Computed values

r²SCAN molecular dynamics predicts that one impact of a neutral 5 eV Ar atom on graphite(0001) (incident at 60° from the normal, on a line that passes 1.79 Å from C at the top and 1.37 Å from C at the top, slab at 0 K, depths below the host's highest atom, negative above it) (remark: the total energy wasn't well conserved; one trajectory, not a mean) has a kinetic energy of the substrate at t = 72.8 fs of 0.51 eV, a kinetic energy of the substrate at t = 88.4 fs of 0.50 eV, a kinetic energy of the substrate at t = 119.6 fs of 0.53 eV, a kinetic energy of the substrate at t = 135.2 fs of 0.52 eV, a kinetic energy of the substrate at t = 150.7 fs of 0.44 eV and a kinetic energy of the substrate at t = 181.9 fs of 0.80 eV. r²SCAN molecular dynamics gives one impact of a neutral 15 eV He atom on pristine tungsten (100) surface (incident along the normal, on a line that passes 1.19 Å from W at the top and 1.11 Å from W 1.5 Å below the top, slab at 0 K, depths below the host's highest atom, negative above it) (remark: one trajectory, not a mean) a kinetic energy of the substrate at t = 0.5 fs of 0.00 eV, a kinetic energy of the substrate at t = 2.9 fs of 0.00 eV, a kinetic energy of the substrate at t = 5.3 fs of 0.00 eV, a kinetic energy of the substrate at t = 7.8 fs of 0.00 eV, a kinetic energy of the substrate at t = 10.4 fs of 0.01 eV and a kinetic energy of the substrate at t = 13.5 fs of 0.11 eV. r²SCAN molecular dynamics predicts that one impact of a neutral 4 eV Xe atom on pristine platinum (111) surface (incident at 45° from the normal, on a line that passes 1.17 Å from Pt at the top and 1.94 Å from Pt at the top, slab at 0 K, depths below the host's highest atom, negative above it) (remark: one trajectory, not a mean) has a kinetic energy of the substrate at t = 401.3 fs of 0.77 eV and a kinetic energy of the substrate at t = 443.3 fs of 0.57 eV. r²SCAN molecular dynamics gives one impact of a neutral 50 eV Ar atom on Si(100)-(2×1):Cl with one Cl per dimer Si atom (incident along the normal, aimed at a point 0.1 Å from the highest atom, which is Cl, on a line that passes 0.10 Å from Cl 1.9 Å above the top and 0.67 Å from Si at the top, slab at 0 K, depths below the host's highest atom, negative above it) (remark: one trajectory, not a mean) a kinetic energy of the substrate at t = 0.8 fs of 0.00 eV, a kinetic energy of the substrate at t = 5 fs of 0.00 eV, a kinetic energy of the substrate at t = 9.2 fs of 0.01 eV, a kinetic energy of the substrate at t = 13.5 fs of 0.34 eV, a kinetic energy of the substrate at t = 18.8 fs of 10.96 eV and a kinetic energy of the substrate at t = 20.1 fs of 18.14 eV. r²SCAN molecular dynamics gives one impact of a neutral 50 eV Ar atom on a-SiO2 with 1.4 free OH/nm² (incident at 30° from the normal, on a line that passes 1.84 Å from O 1.0 Å below the top and 1.53 Å from O 2.8 Å below the top, slab at 0 K, depths below the host's highest atom, negative above it) (remark: one trajectory, not a mean; a learned potential made the glass) a kinetic energy of the substrate at t = 26.4 fs of 0.95 eV, a kinetic energy of the substrate at t = 30.8 fs of 1.22 eV, a kinetic energy of the substrate at t = 48.3 fs of 1.74 eV, a kinetic energy of the substrate at t = 69.2 fs of 9.60 eV, a kinetic energy of the substrate at t = 80.6 fs of 10.77 eV and a kinetic energy of the substrate at t = 93.1 fs of 10.42 eV. r²SCAN molecular dynamics gives one impact of a neutral 15 eV Ar atom on bare monoclinic HfO2(-111) (incident along the normal, on a line that passes 0.80 Å from O 1.2 Å below the top and 1.59 Å from Hf 1.2 Å below the top, slab at 0 K, depths below the host's highest atom, negative above it) (remark: the total energy wasn't well conserved; one trajectory, not a mean) a kinetic energy of the substrate at t = 1.3 fs of 0.00 eV, a kinetic energy of the substrate at t = 8.9 fs of 0.00 eV, a kinetic energy of the substrate at t = 16.6 fs of 0.00 eV, a kinetic energy of the substrate at t = 24.3 fs of 0.04 eV, a kinetic energy of the substrate at t = 32.9 fs of 1.11 eV and a kinetic energy of the substrate at t = 41.6 fs of 4.56 eV. r²SCAN molecular dynamics gives one impact of a neutral 15 eV Ar atom on rearranged amorphous Si3N4 with NH2 and NH groups (incident along the normal, on a line that passes 1.12 Å from N 4.2 Å below the top and 0.41 Å from Si 5.2 Å below the top, slab at 0 K, depths below the host's highest atom, negative above it) (remark: the total energy wasn't well conserved; one trajectory, not a mean; a learned potential made the glass) a kinetic energy of the substrate at t = 286.3 fs of 2.88 eV. r²SCAN molecular dynamics predicts that one impact of a neutral 25 eV Ar atom on MoS2 in the monolayer limit (incident along the normal, on a line that passes 0.98 Å from S at the top and 1.12 Å from Mo 1.6 Å below the top, slab at 0 K, depths below the host's highest atom, negative above it) (remark: one trajectory, not a mean) has a kinetic energy of the substrate at t = 703.7 fs of 6.08 eV.